DFT-r2SCAN gives the P-P pair (P<sub>Ge</sub>–P<sub>Ge</sub>) in germanium-I (in its lowest form at each charge) (remark: the pair may not be bound) a (+/0) charge transition level above the VBM of 0.15 eV, a pressure coefficient of the (+1/0) transition level relative to the valence band maximum of 17 meV/GPa and a pressure dependence of the (+1/0) level depth below E<sub>C</sub>, d(E<sub>C</sub> − E<sub>T</sub>)/dP of 30 meV/GPa. DFT-HSE06 gives In on Si's site next to a vacancy of Si in diamond cubic Si [Fd-3m] (in its lowest form at each charge) a (+/0) charge transition level above the VBM of 0.39 eV, a pressure coefficient of the (+1/0) transition level relative to the valence band maximum of -3 meV/GPa and a pressure dependence of the (+1/0) level depth below E<sub>C</sub>, d(E<sub>C</sub> − E<sub>T</sub>)/dP of -15 meV/GPa. DFT-HSE06 predicts that a vacancy of Ga in InGaZnO4 [P2/m] (with its cations ordered, net spin 1 μB at charge -2 and 0 μB at charge -3) (remark: one charge is never the lowest (negative U); the same atoms are lower as another defect) has a (2-/3-) charge transition level above the VBM of 1.63 eV and a (2-/3-) charge transition level below the CBM of 1.39 eV. r2SCAN with HSE06 band edges predicts that a N dopant on an O site (N<sub>O</sub>) in monoclinic hafnium oxide [P2<sub>1</sub>/c] (on the 4e site with 3 Hf + 1 O neighbours at a mean 2.19 Å) (remark: a charge may not be stable; the host's gap may be too narrow; this method missed its lab check) has a (3+/2+) charge transition level above the VBM of 1.18 eV and a (3+/2+) charge transition level below the CBM of 4.51 eV. DD-r2SCAN predicts that the vacancy-N pair (V<sub>O</sub>–N<sub>O</sub>) in HZO (HfZrO<sub>4</sub>) [Pc] (an ordered alloy, in its lowest form at each charge) (remark: its two charges lie on unlike sites or axes; not checked against measurements) has an acceptor ionization energy (0/-) of 4.53 eV, a pressure coefficient of the (0/-1) transition level relative to the valence band maximum of 2 meV/GPa and a pressure dependence of the (0/-1) level depth below E<sub>C</sub>, d(E<sub>C</sub> − E<sub>T</sub>)/dP of 12 meV/GPa. DFT-r2SCAN gives a Hg dopant on a Si site (Hg<sub>Si</sub>) in β-silicon nitride (net spin 2 μB at charge 0 and 1 μB at charge -1) (remark: this method missed its lab check) an acceptor ionization energy (0/-) of 0.43 eV and a (0/-) charge transition level below the CBM of 4.56 eV. DFT-r2SCAN gives a Sb dopant on a Hf site (Sb<sub>Hf</sub>) in zircon-type hafnium silicate (in its lowest form at each charge) (remark: not checked against measurements) a (+/-) charge transition level above the VBM of 2.48 eV, a pressure coefficient of the (+1/-1) transition level relative to the valence band maximum of 48 meV/GPa and a pressure dependence of the (+1/-1) level depth below E<sub>C</sub>, d(E<sub>C</sub> − E<sub>T</sub>)/dP of -23 meV/GPa. DFT-r2SCAN predicts that a Cr dopant on an Al site (Cr<sub>Al</sub>) in α-alumina [R-3c] (in its lowest form at each charge) (remark: not checked against measurements) has an acceptor ionization energy (0/-) of 5.51 eV, a pressure coefficient of the (0/-1) transition level relative to the valence band maximum of 28 meV/GPa and a pressure dependence of the (0/-1) level depth below E<sub>C</sub>, d(E<sub>C</sub> − E<sub>T</sub>)/dP of 22 meV/GPa.